Computed values

With PBEsol, we obtain for the (010) surface of Ag2 Al2 Cu1 in Immm (7.8 Å thin film) an E_surf of 1.4 J/m². Experimentally, ZnSe (F-43m) has a surface energy of 0.6 J/m² ((110) face, fracture energy, fracture experiments). Calculations on the (11-20) surface of wurtzite zinc selenide (8.0 Å thin film) with PBEsol yield an E_surf of 0.4 J/m². Calculations on the (100) surface of SnP in I4mm (7.6 Å film) with PBEsol yield an E_surf of 0.7 J/m². Calculations on the (010) surface of As1 Nb2 P1 in Imm2 (11.9 Å thin film) with WC (remark: doubtful: it includes the strain energy of another functional's geometry) yield an E_surf of 2.8 J/m². Calculations on the (100) surface of γ-triphosphorus pentanitride (5.2 Å thin film) with MACE-MPA-0+D3(BJ) (machine-learned potential) yield an E_surf of 2.7 J/m². Calculations on the (110) surface of Na2 P1 S3 in C2/m (16.7 Å thin film) with PBE (remark: doubtful: it includes the strain energy of another functional's geometry) yield an E_surf of 0.1 J/m². With MACE-MPA-0 (machine-learned potential), we obtain for the (010) surface of Ge1 Pt2 Si1 in P21/m (7.4 Å thin film) an E_surf of 1.2 J/m². Calculations on the (001) surface of ε-iron monosilicide in P213 (8.8 Å thin film) with PBEsol yield an E_surf of 2.5 J/m². Experimentally, HfC (phase not stated) has a mean surface energy of 2.13 J/m² (1723 K, multiphase equilibrium). With RPBE, we obtain for the (001) surface of rocksalt hafnium carbide (11.6 Å thin film) (remark: doubtful: it includes the strain energy of another functional's geometry) an E_surf of 1.6 J/m². With r²SCAN, we obtain for the (010) surface of O4 Si1 Sn1 in Cmmm (12.9 Å thin film) an E_surf of 1.4 J/m². Measurements on Si3N4 (phase not stated) find a mean surface energy of 1.8 J/m² (clean powder). With PET-MAD-S 1.6 (machine-learned potential), we obtain for the (0001) surface of beta-silicon nitride (5.8 Å thin film) an E_surf of 2.9 J/m². Calculations on the (010) surface of Hg1 S4 Zn3 in Cm (9.6 Å thin film) with PBEsol+D3(BJ) (remark: doubtful: it includes the strain energy of another functional's geometry) yield an E_surf of 0.7 J/m².